HSE06 predicts that the (112̄0) surface of trigonal Ga₂AlN₃ in P3m1, No. 156 (9.5 Å thin film) has an E_vac − E_CBM of 3.52 eV.
PBE+D3 gives a nanosheet of In₄Ga₂Se₃S₃ an E_vac − E_CBM of 4.37 eV.
HSE06@PBE gives the (001) surface of scheelite zirconium germanate (7.9 Å thin film) an E_vac − E_CBM of 3.14 eV.
LAK gives the (100) surface of In3AsSb2 in I-4m2 (6.8 Å film) an E_vac − E_CBM of 4.36 eV.
PBEsol gives the (010) surface of orthorhombic HfTiO₄ (hafnium titanate) in P2₁2₁2, No. 18 (10.1 Å thin film) an E_vac − E_CBM of 3.93 eV.
rev-vdW-DF2 gives the (001) surface of monoclinic InTaS₂Se₂ in P2₁/c, No. 14 (6.3 Å thin film) an E_vac − E_CBM of 4.98 eV.
HSEsol predicts that a neutral V_Te center (next to 3 Al) in a sheet of InGa₂Al₃Te₆ (36 atoms/cell) (remark: doubtful) has an E_vac − E_CBM of 4.39 eV.
HSE06 predicts that the (001) surface of monoclinic TaVO₅ in P2₁/m, No. 11 (12.4 Å thin film) has an E_vac − E_CBM of 4.97 eV.
PBE0@PBE gives the (001) surface of monoclinic SiGe in C2/m, No. 12 (13.4 Å thick hydrogen-passivated film) an E_vac − E_CBM of 3.14 eV.
HSE06@PBE predicts that the (100) surface of orthorhombic InGaAlAs₃ in Imm2, No. 44 (6.2 Å thin film) has an E_vac − E_CBM of 4.61 eV.
HSE06@PBE predicts that a nanosheet of tetragonal WS₃ (tungsten trisulfide) in P4/ncc, No. 130 (number of layers: 2) has an E_vac − E_CBM of 4.36 eV.
LDA gives the (112̄0) surface of rhombohedral NaNCO in R3m, No. 160 (5.2 Å thin film) an E_vac − E_CBM of 1.78 eV.
LDA gives the (100) surface of orthorhombic Ga₂AsCl in Pmn2₁, No. 31 (4.0 Å thin film) an E_vac − E_CBM of 4.15 eV.
When AlN (P63mc) is measured, the electron affinity is 1.9 eV. r2SCAN predicts that the (10-10) surface of wurtzite AlN in P63mc (5.4 Å film) has an E_vac − E_CBM of 2.85 eV.
PBE+D3(BJ) gives a nanosheet of rhombohedral Sb₂SeTe₂ in R3m, No. 160 (number of layers: 2) (remark: doubtful) an E_vac − E_CBM of 4.89 eV.
PBE+D3 predicts that a nanosheet of monoclinic BiSbS₃ in Cm, No. 8 (number of layers: 2) (remark: doubtful) has an E_vac − E_CBM of 4.95 eV.